First-principles data

* C5H5ClIAs (P21/m): r²SCAN+D3(BJ) (remark: without LO-TO splitting) highest zone-center phonon frequency 3185 cm⁻¹
* Mo₅Al (Cmmm), -0.75% biaxial strain in the (010) plane: PET-OMat-S (machine-learned potential) volume 15.5 Å³ per atom
* PtCsF₆ (R3̄m), -2% uniaxial strain along [1-100]: PBEsol calculated band gap 0.00 eV
* Pt7Co4 (P-1): TM (remark: doubtful: the average over energy may be far from the value at the Fermi level itself, and can even change the other way) density of states within about 0.4 eV of the Fermi level 0.983 states/eV per atom
* thallium hexafluoroantimonate (R3̄m), started as C2/m: r2SCAN elastic Debye temperature 161.5 K
* TeAs₂ (P3̄m1), +1.5% uniaxial strain along [1-100]: rev-vdW-DF2 energy relative to the unstrained cell 1.165 meV/atom, uniaxial stress, positive in tension 1.075 GPa
* Cu3Au-type SnPd₃, -1% biaxial strain in the (001) plane: vdW-DF-C09 energy relative to the unstrained cell 2.160 meV/atom, mean in-plane stress, positive in tension -2.147 GPa
* BaLaFe2O5 (P4/mmm), spins ferromagnetic: PBEsol formation energy -2.29 eV per atom
* Pt₆Rh₂CoSc₃ (C2/m), -3.6% biaxial strain in the (001) plane, other dimensions held: r2SCAN net magnetic moment 0.21 μB per atom
* TaK₃SeTe₃ (R3m), +1% uniaxial strain along [0001], other dimensions held: r2SCAN calculated band gap 1.61 eV
* PdUSb₂ (P4/nmm): PBEsol+D3(BJ) formation energy -0.40 eV per atom
* β-molybdenum disilicide: LDA (remark: doubtful: the gap is so narrow that the bands may be crossed or inverted) calculated band gap 0.02 eV